{"formula": "double perovskite Ca₂FeMoO₆", "xc": "r²SCAN+U", "minimum Mo–O interatomic distance [angstrom]": 1.91, "minimum Fe–O interatomic distance [angstrom]": 2.00, "minimum Ca–O interatomic distance [angstrom]": 2.32}
{"formula": "Sr5Sn2Sb", "sg": "I4/mcm", "xc": "r2SCAN meta-GGA", "total magnetic moment per atom [μB/atom]": 0.0}